Simulation summary

compound  symmetry  theory  density of states within about 0.4 eV of the Fermi level [states/eV per atom]  spin polarisation near the Fermi level [%]  largest spin moment on one atom [μB]
monoclinic Ca₂MnTaO₆  P2₁/m  DFT-PBEsol  0.145  90.77  3.582